Y2MnCo2 (Immm, No. 71) was studied in r2SCAN meta-GGA, where its d_NN(Co–Co) equals 2.30 Å, its minimum manganese–cobalt bond distance d_min equals 2.56 Å and its minimum yttrium–cobalt bond distance d_min equals 2.91 Å.